The band of the bend of OH bonded to two Al (the 3rd highest in wavenumber of 3 such; 2 modes per cell) at the reacting site after the step O-H* + SiPh(OMe)3 → O-SiPh(OMe)2* + MeOH on (0001)-oriented α-Al2O3 with a hydroxylated surface (15.3 bridging OH sites/nm²) (1.4 nm² per periodic cell) was studied in DFT-PBEsol (remark: not checked against measurements; the product may have lower forms), where its infrared intensity I_⊥ (per cell, field perpendicular to the surface plane) equals 1.3 km/mol. Within BEEF-vdW on rev-vdW-DF2 geometries, an ordered monolayer of the amine C8H19N (R-NH2 → RNH2*, R = octyl) on bare MgO(100) (4.55 molecules per nm², 2 per cell) (remark: this kind of calculation missed its lab check; such changes were mostly too negative) is found to have a surface-dipole contribution to the work function change on coating (vacuum-level step, no band bending) of -1.52 eV.